Q: What does DFT-PBEsol give for silicon carbide [P3m1] (+1.2% biaxial strain in the (10-10) plane)?
A: The static permittivity is 11.
Experiment gives unstrained SiC (hexagonal, P63mc) a static permittivity of 10.3.

Q: What does MS2 give for MoV3O8 [C2/m]?
A: The net moment is 0.4 μB/atom.

Task: estimate the DFT (LDA) result for CuReS2Se2 [P3m1].
Answer: density of states within about 0.2 eV of the Fermi level 0.832 states/eV per atom

Task: estimate the DFT-PBEsol result for ScIn3Ga2N6 [Cm].
Answer: lattice constant a 12.51 Å, lattice constant b 3.400 Å, lattice constant c 8.093 Å, density 6.129 g/cm³, mean distance to the nearest neighbour 2.020 Å and β of the conventional cell 105.2 °

Task: estimate the HSE06@PBE result for LuAlO3 [I4/mcm].
Answer: calculated band gap 5.9 eV

Task: estimate the SevenNet-l3i5 (machine-learned potential) result for bismuth scandate [Pnma] (+3% uniaxial strain along [100], other dimensions held).
Answer: energy relative to the unstrained cell 8.311 meV/atom and uniaxial stress, positive in tension 6.469 GPa

Q: What does rigid-ion Morse (force field) give for Sr2ZrTiO6 [Pmm2] (remark: doubtful)?
A: The volume is 13 Å³/atom.

Q: What does WC give for polar orthorhombic zirconia (-3% biaxial strain in the (001) plane) (remark: doubtful)?
A: The hole mass (harmonic mean over directions) is 1.566 m_e.

Task: estimate the rev-vdW-DF2 result for ordered MoS1.5Se0.5 [P2_1/m] (-2.4% biaxial strain in the (001) plane).
Answer: energy relative to the unstrained cell 18.43 meV/atom and mean in-plane stress, positive in tension -6.680 GPa

Task: estimate the DFT-PBE result for VCoSi [Pnma].
Answer: density of states within about 0.4 eV of the Fermi level 0.802 states/eV per atom

Q: What does MACE-MPA-0+D3(BJ) (machine-learned potential) give for CaPbZr2O6 [Amm2]?
A: The volume is 14 Å³/atom.

Task: estimate the DFT-PBEsol result for GaAl2As2Sb [P3m1].
Answer: elastic constant C44 30.76 GPa, Poisson's ratio (Hill average) 0.266, Vickers hardness (empirical estimate) 5.252 GPa, longitudinal speed of sound in a polycrystal 4.974 km/s, transverse speed of sound in a polycrystal 2.811 km/s and elastic Debye temperature 318.9 K

Q: What does DFT-PBE give for PbSiGe2 [P3m1] (+1.5% biaxial strain in the (0001) plane) (remark: doubtful)?
A: The mean Fermi velocity is 3.373 10⁵ m/s.

Q: What does MACE-MPA-0 (machine-learned potential) give for Pt3HgO6 [Cmmm]?
A: The lowest optical phonon at the zone centre (negative if imaginary) is 71.07 cm⁻¹.

Task: estimate the DFT (r2SCAN) result for ordered Ba0.5Ca0.5HfO3 [P4/mmm].
Answer: volume 14 Å³/atom

Task: estimate the PET-OMat-S (machine-learned potential) result for Hf2TaNb2C5 [C2/m].
Answer: lowest optical phonon at the zone centre (negative if imaginary) 123.7 cm⁻¹